Calculated properties

## RbCrO₃Cl(001) surface in P2₁/c, #14, top layer O, then RbCrCl, from the bulk band edges
DFT-HSE06 results
ionization potential (IP): 8.5 eV

## RbMnCl3 in Pm-3m, (211) surface, ending in half a plane of Cl over RbMnCl, from the bulk band edges
DFT-HSE06 results
ionization potential (IP): 8.2 eV

## Sr₂CaTeO₆(001) surface in P2₁/c, #14, top layer O, then 2 Sr, from the bulk band edges
DFT-r2SCAN results
ionization potential (IP): 4.9 eV

## BaBi₂F₈(001) surface in C2/m, #12, top layer half a plane of BaF₂, then F, from the bulk band edges
DFT-r2SCAN results
ionization potential (IP): 6.8 eV

## YNb₃S₆(0001) surface in P6₃/mcm, #193, top layer half a plane of Y, then 3 S, from the bulk band edges
DFT-HSE06 results
ionization potential (IP): 2.3 eV

## InGa₂AlO₆(110) surface in C2/c, #15, top layer O, then In, from the bulk band edges
DFT-HSE06 results
ionization potential (IP): 7.9 eV

## KH2PO2 in C2/c, (010) surface, ending in 2 H over K, from the bulk band edges
DFT-HSE06 results
ionization potential (IP): 6.7 eV

## Rb₂CoF₄(001) surface in I4/mmm, #139, top layer RbF, then CoF₂, from the bulk band edges
r²SCAN+U results
ionization potential (IP): 4.3 eV

## AgCuZnSiTe₄(001) surface in I-4, #82, top layer Cu (out of AgCu), then 2 Te, from the bulk band edges
DFT-HSE06 results
ionization potential (IP): 4.9 eV

## SrCu(SeO3)2 in C2/c, (201) surface, ending in half a plane of Sr over SeO, from the bulk band edges
DFT-r2SCAN results
ionization potential (IP): 5.8 eV

## Ca2SiSe4 in Pnma, (100) surface, ending in Ca over 2 Se, from the bulk band edges
r²SCAN+rVV10 results
ionization potential (IP): 3.5 eV

## LiBa2Cu3O6 in Fmmm, (001) surface, ending in 2 O over Li, from the bulk band edges
DFT-HSE06 results
remark: The ionisation energy lies outside the usual range, so it may be wrong
ionization potential (IP): 6.3 eV

## K2Ni(SO4)2·6H2O in P21/c, (010) surface, ending in O over H, from the bulk band edges
r²SCAN+U results
ionization potential (IP): 6.7 eV

## Tl₂Cu₂Hf₃Se₈(20-1) surface in C2/m, #12, top layer Tl, then Se, from the bulk band edges
r²SCAN+rVV10 results
ionization potential (IP): 4.3 eV

## YbTaO4 in P2/c, (11-1) surface, ending in O over 2 O, from the bulk band edges
DFT-r2SCAN results
ionization potential (IP): 7.3 eV

## Li₅TaO₅(001) surface in C2/m, #12, top layer half a plane of Li, then Li and O, from the bulk band edges
DFT-r2SCAN results
ionization potential (IP): 4.5 eV